With DFT-r2SCAN, we obtain for Co13Ir2Pd2B2 (No. 10) a shear modulus of 75 GPa and a Young's modulus of 202 GPa.

Calculations on Na4LiMnOF5 (No. 160) with r²SCAN+U yield a shear modulus of 23 GPa and a Young's modulus of 62 GPa.